DFT results

Task: estimate the HSE06 result for CaBaAsCl [R3m, rhombohedral].
Answer: calculated direct band gap 2.07 eV and calculated SOC-corrected band gap 1.80 eV

Task: estimate the r2SCAN+rVV10 result for C13H19AlCl2N2 [#15].
Answer: calculated direct band gap 3.72 eV

Q: What does HSE06 give for AgFr$_{5}$Sb$_{2}$ [R$\bar{3}$m, rhombohedral]?
A: The calculated direct band gap is 1.37 eV, the calculated SOC-corrected band gap is 0.82 eV and the calculated smallest same-k valence-to-conduction gap with SOC is 1.19 eV.

Q: What does r2SCAN give for moëloite (Pb$_{6}$Sb$_{6}$S$_{17}$)?
A: The calculated direct band gap is 1.17 eV and the calculated SOC-corrected band gap is 1.08 eV.

Q: What does r2SCAN+rVV10 give for ZnGdKTe$_{3}$ [Cmcm, orthorhombic]?
A: The calculated direct band gap is 1.78 eV and the calculated SOC-corrected band gap is 1.52 eV.

Q: What does HSE06 give for NiCaO$_{3}$ [P6$_{3}$mc, hexagonal]?
A: The calculated direct band gap is 3.20 eV and the calculated SOC-corrected band gap is 2.95 eV.

Task: estimate the HSE06 result for UCeLi$_{2}$S$_{4}$ [P2/m, monoclinic].
Answer: calculated direct band gap 0.37 eV

Task: estimate the HSE06 result for AuPm$_{3}$O$_{6}$ [P$\bar{1}$, triclinic] (remark: 4f levels left out).
Answer: calculated direct band gap 3.45 eV, calculated SOC-corrected band gap 3.42 eV and calculated smallest same-k valence-to-conduction gap with SOC 3.45 eV

Q: What does HSE06 give for C$_{14}$H$_{22}$N$_{2}$Sn [Cmcm, orthorhombic]?
A: The calculated direct band gap is 3.05 eV, the calculated SOC-corrected band gap is 2.52 eV and the calculated smallest same-k valence-to-conduction gap with SOC is 3.03 eV.

Q: What does GW (G₀W₀@HSE06) give for TiS$_{2}$ [R$\bar{3}$m, rhombohedral]?
A: The calculated direct band gap is 1.31 eV, the quasiparticle weight at the valence band maximum is 0.75 and the Z$_{CBM}$ is 0.72.

Task: estimate the HSE06 result for fluorite-type UN$_{2}$.
Answer: calculated direct band gap 1.76 eV, calculated SOC-corrected band gap 1.36 eV and calculated smallest same-k valence-to-conduction gap with SOC 1.67 eV

Q: What does HSE06 give for CaN2Cl2 [C2/m]?
A: The calculated direct band gap is 7.45 eV and the calculated SOC-corrected band gap is 7.20 eV.